Computed values

MnCoPtNi (Pmmm) by PBEsol → DOS within ~0.2 eV of EF 1.116 states/eV per atom, near-EF spin polarization 32.76 %, max. atomic spin moment ms 2.783 μ_B